Argon at an interstitial site (Ar_i) in AlAs (atoms exchanged with reservoirs of the pure elements) was studied in rev-vdW-DF2 with HSE06 band edges (remark: a lower state may be missing; not checked against measurements), where its formation energy with Fermi level in mid gap equals 4.26 eV and its most stable charge with Fermi level in mid gap equals 0.00 e.

Carbon at an interstitial site (C_i) in alpha-Al2O3 (atoms exchanged with reservoirs of the pure elements) was studied in r2SCAN with HSE06 band edges (remark: a lower state may be missing; not checked against measurements), where its formation energy with Fermi level in mid gap equals 8.24 eV and its most stable charge with Fermi level in mid gap equals 2 e.

A substitutional gadolinium impurity at the zirconium site (GdZr) in ordered Hf0.5Zr0.5O2 (P-1) (atomically ordered alloy, each species in equilibrium with its pure elemental phase) was studied in r2SCAN with HSE06 band edges (remark: the guest's 4f shell is frozen; not checked against measurements), where its formation energy with Fermi level in mid gap equals 1.28 eV and its most stable charge with Fermi level in mid gap equals -1 e.

Within HSE06, a substitutional lanthanum impurity at the titanium site (LaTi) in cubic SrTiO3 (atoms exchanged with reservoirs of the pure elements) (remark: a hybrid suits this metal reservoir poorly; not checked against measurements) is found to have a formation energy with Fermi level in mid gap of 4.21 eV, a most stable charge with Fermi level in mid gap of -1 e, a formation energy with Fermi level at valence band top (charge +1) of 3.96 eV and a formation energy with Fermi level at valence band top (charge -1) of 5.88 eV.